| crystal | space group | method | Mg quadrupolar coupling magnitude [MHz] | highest ν$_{NQR}$(Mg) [MHz] |
|---|---|---|---|---|
| CaSc2Mg | P4mm | r²SCAN | 0.665 | 0.200 |